Simulation summary

P63/mmc La(0001) on Fm-3m ZrO2(111) was studied in r2SCAN+rVV10 (remark: this method failed a lab check: work of separation), where its W_sep equals 1.60 J/m2.